Simulation summary

At the HSE level, cadmium incorporated on the aluminum sublattice (CdAl) in wurtzite AlN (ground-state structure at each charge state q) (remark: not checked against measurements) shows a lowest principal value of the elastic dipole (positive if it expands the crystal) (charge 0) of 9.9 eV, a middle principal value of the elastic dipole (positive if it expands the crystal) (charge 0) of 15.2 eV and a highest principal value of the elastic dipole (positive if it expands the crystal) (charge 0) of 15.2 eV.
At the HSE level, sulfur incorporated on the oxygen sublattice (SO) in monoclinic HfO2 (space group P21/c, No. 14) (O site in a shell of 3 Hf, mean radius 2.08 Å, charge states +8 and +7 with net moments of 0 μB and 1 μB respectively) (remark: it has rearranged away from the named sites; the same atoms are lower as another defect; one charge is never the lowest (negative U); an unsure charge correction; the carrier changes its orbital on the way; one vibration describes it poorly; the host also self-traps holes; such barriers missed their lab check, and real ones can be far lower) shows a classical capture barrier from the configuration-coordinate curves (hole capture at charge +7) of 0.41 eV and a Marcus capture barrier (hole capture at charge +7) of 0.20 eV.